Calculated properties

PBEsol gives tetragonal Gd<sub>2</sub>Au<sub>2</sub>In (space group P4/mbm, tetragonal) a mean density of states in a window of roughly ±0.2 eV centred on E<sub>F</sub> of 0.726 states/eV per atom, a spin polarization near the Fermi level of -17.90 %, a G<sub>VRH</sub> of 34.81 GPa, an E<sub>VRH</sub> of 92.06 GPa, an elastic stiffness constant C<sub>11</sub> of 123.1 GPa and an elastic stiffness constant C<sub>12</sub> of 69.33 GPa. HSE06 predicts that Si2CSn (space group Pmm2) (remark: doubtful: the average over energy may be far from the value at the Fermi level itself, and can even change the other way) has a mean density of states in a window of roughly ±0.2 eV centred on E<sub>F</sub> of 0.304 states/eV per atom. OFR2 gives Ru7Pt (space group P4/mmm) a mean density of states in a window of roughly ±0.2 eV centred on E<sub>F</sub> of 1.005 states/eV per atom. r2SCAN predicts that tetragonal MgZnSiAl<sub>2</sub> (space group I4mm, tetragonal) has a mean density of states in a window of roughly ±0.2 eV centred on E<sub>F</sub> of 0.291 states/eV per atom. r2SCAN predicts that cubic Ni<sub>3</sub>AgIn<sub>4</sub> (space group Im-3m, cubic) (+0.75% [001]/[110] shear strain) has a mean density of states in a window of roughly ±0.2 eV centred on E<sub>F</sub> of 0.364 states/eV per atom, a strain energy E<sub>s</sub> of 0.134 meV/atom and a shear stress of 0.364 GPa. AM05 gives Sr2Zn3Ga4Pb (space group P-4m2) a mean density of states in a window of roughly ±0.2 eV centred on E<sub>F</sub> of 0.339 states/eV per atom. LDA gives orthorhombic Zr<sub>3</sub>Ir<sub>2</sub>Cu (space group Cmmm, orthorhombic) (ε_[001] = -4.5%, uniaxial) a mean density of states in a window of roughly ±0.2 eV centred on E<sub>F</sub> of 0.756 states/eV per atom. MS2 predicts that cubic Cs<sub>2</sub>KVBr<sub>6</sub> (space group Fm-3m, cubic) (fixed Cs<sub>2</sub>KVCl<sub>6</sub> cell) (remark: doubtful: the average over energy may be far from the value at the Fermi level itself, and can even change the other way) has a mean density of states in a window of roughly ±0.2 eV centred on E<sub>F</sub> of 0.726 states/eV per atom. HSE06 predicts that orthorhombic Ni<sub>2</sub>AgSn (space group Amm2, orthorhombic) has a mean density of states in a window of roughly ±0.2 eV centred on E<sub>F</sub> of 0.337 states/eV per atom. r2SCAN predicts that orthorhombic CaSr<sub>2</sub>PdO<sub>5</sub> (space group Immm, orthorhombic) (fixed BaSr<sub>2</sub>PdO<sub>5</sub> cell) has a mean density of states in a window of roughly ±0.2 eV centred on E<sub>F</sub> of 0.199 states/eV per atom. r2SCAN-L gives tetragonal Hf<sub>4</sub>NbN<sub>4</sub> (space group I4/m, tetragonal) a mean density of states in a window of roughly ±0.2 eV centred on E<sub>F</sub> of 0.317 states/eV per atom. vdW-DF predicts that tetragonal SrCuO<sub>2</sub> has a mean density of states in a window of roughly ±0.2 eV centred on E<sub>F</sub> of 0.206 states/eV per atom and a ⟨v<sub>F</sub>⟩ of 6.105 10⁵ m/s. r2SCAN predicts that tetragonal Cd<sub>2</sub>SnGeAs<sub>4</sub> (space group I-42m, tetragonal) (+3% [110]/[001] shear strain) has a mean density of states in a window of roughly ±0.2 eV centred on E<sub>F</sub> of 0.070 states/eV per atom, a strain energy E<sub>s</sub> of 2.646 meV/atom and a shear stress of 1.048 GPa. r2SCAN+rVV10 gives GaBiSe (space group R-3m) a mean density of states in a window of roughly ±0.2 eV centred on E<sub>F</sub> of 0.384 states/eV per atom. r2SCAN-L predicts that hexagonal MoTaS<sub>4</sub> (space group P-6m2, hexagonal) (ε = -1.5% along [0001], all other strain components zero) has a mean density of states in a window of roughly ±0.2 eV centred on E<sub>F</sub> of 0.413 states/eV per atom. rSCAN predicts that cubic NiAlSn (space group F-43m, cubic) (fixed NiAlGe cell) has a mean density of states in a window of roughly ±0.2 eV centred on E<sub>F</sub> of 0.283 states/eV per atom, a ⟨v<sub>F</sub>⟩ of 10.63 10⁵ m/s and a largest atomic spin magnetic moment of 0.000 μB. r2SCAN+D3(BJ) gives monoclinic Hf<sub>2</sub>WS<sub>2</sub>Se<sub>4</sub> (space group Cm, monoclinic) a mean density of states in a window of roughly ±0.2 eV centred on E<sub>F</sub> of 0.473 states/eV per atom. r2SCAN gives α-TiAu (-2% (001) biaxial strain) a mean density of states in a window of roughly ±0.2 eV centred on E<sub>F</sub> of 0.463 states/eV per atom, a ⟨v<sub>F</sub>⟩ of 4.495 10⁵ m/s and an average in-plane stress (tensile positive) of -3.150 GPa. r2SCAN predicts that tetragonal Ce<sub>2</sub>PtRh<sub>5</sub>B<sub>2</sub> (space group I4/mmm, tetragonal) has a mean density of states in a window of roughly ±0.2 eV centred on E<sub>F</sub> of 2.172 states/eV per atom, a spin polarization near the Fermi level of 91.52 % and a largest atomic spin magnetic moment of 0.463 μB. r2SCAN+rVV10 gives trigonal Co<sub>2</sub>Ga<sub>2</sub>Ge (space group P-3m1, trigonal) a mean density of states in a window of roughly ±0.2 eV centred on E<sub>F</sub> of 0.634 states/eV per atom. HSE06 predicts that orthorhombic Fe<sub>5</sub>Zn (space group Cmmm, orthorhombic) has a mean density of states in a window of roughly ±0.2 eV centred on E<sub>F</sub> of 0.391 states/eV per atom, a spin polarization near the Fermi level of -39.46 % and a largest atomic spin magnetic moment of 3.061 μB. MS-PBEl gives TaMo6 (space group Fmmm) a mean density of states in a window of roughly ±0.2 eV centred on E<sub>F</sub> of 0.494 states/eV per atom. r2SCAN predicts that layered LiNiO2 (space group R-3m) (at 2 GPa) has a mean density of states in a window of roughly ±0.2 eV centred on E<sub>F</sub> of 0.530 states/eV per atom, a ⟨v<sub>F</sub>⟩ of 1.818 10⁵ m/s, a spin polarization near the Fermi level of 100 % and a largest atomic spin magnetic moment of 0.938 μB. AM05 gives rhombohedral Ti<sub>2</sub>V<sub>3</sub>Rh (space group R-3m, rhombohedral) (fixed Hf<sub>2</sub>V<sub>3</sub>Rh cell) a mean density of states in a window of roughly ±0.2 eV centred on E<sub>F</sub> of 0.715 states/eV per atom. r2SCAN gives Eu3SnZnTe5 (space group R3m) a mean density of states in a window of roughly ±0.2 eV centred on E<sub>F</sub> of 0.917 states/eV per atom, a spin polarization near the Fermi level of 95.74 % and a largest atomic spin magnetic moment of 6.934 μB. HSE06 gives ZrNi4In (space group F-43m) a mean density of states in a window of roughly ±0.2 eV centred on E<sub>F</sub> of 0.554 states/eV per atom. SCAN predicts that IrGe (space group Pnma) has a mean density of states in a window of roughly ±0.2 eV centred on E<sub>F</sub> of 0.510 states/eV per atom. r2SCAN gives orthorhombic WCo<sub>5</sub> (space group Cmmm, orthorhombic) (-1.2% (001) biaxial strain) a mean density of states in a window of roughly ±0.2 eV centred on E<sub>F</sub> of 0.836 states/eV per atom, a spin polarization near the Fermi level of -55.38 % and a largest atomic spin magnetic moment of 1.494 μB. r2SCAN predicts that orthorhombic Zr<sub>3</sub>Pt<sub>3</sub>Al<sub>2</sub>Ga (space group Amm2, orthorhombic) (remark: doubtful: it relaxed to a cell whose proportions differ from the given one's by over 8%) has a mean density of states in a window of roughly ±0.2 eV centred on E<sub>F</sub> of 0.545 states/eV per atom. HISS predicts that Nb3Mo3GaGe (space group R3) (on the lattice of Nb3Mo3SnGe) has a mean density of states in a window of roughly ±0.2 eV centred on E<sub>F</sub> of 0.261 states/eV per atom. PBEsol gives RbAgCu2H4 (space group F-43m) a mean density of states in a window of roughly ±0.2 eV centred on E<sub>F</sub> of 0.079 states/eV per atom. r2SCAN gives tetragonal InCuFe<sub>2</sub>Se<sub>4</sub> (space group I-42m, tetragonal) a mean density of states in a window of roughly ±0.2 eV centred on E<sub>F</sub> of 0.170 states/eV per atom and a largest atomic spin magnetic moment of 3.199 μB.